formula & symmetry & theory & root-mean-square displacement of Mg along one axis at 298 K [Å] & root-mean-square displacement of Ni along one axis at 298 K [Å] & root-mean-square displacement of Fe along one axis at 298 K [Å] & root-mean-square displacement of O along one axis at 298 K [Å] \\
\hline
Mg$_{30}$NiFeO$_{32}$ & P4/mmm, no. 123 & r2SCAN+U & 0.063 & 0.058 & 0.060 & 0.063 \\